Computed values

formula & space group & system & functional & result \\
\hline
W$_{3}$S$_{5}$Se & - & two-dimensional crystal, uniaxially strained by +2.25% along a shortest lattice vector & GLLB-SC & hole mass (harmonic mean over directions) 1.863 m_e \\
trigonal zinc silicon nitride (ZnSiN$_{2}$) & P3m1 & - & PBE & hole mass (harmonic mean over directions) 0.652 m_e \\
monoclinic Zr$_{2}$SiGe & C2/m & - & PBEsol & formation energy -0.67 eV/atom \\
tetragonal lead hafnate (PbHfO$_{3}$) & P4mm & - & PET-MAD-S 1.6 (machine-learned potential) & energy relative to the Pm-3m structure -35.88 meV/atom \\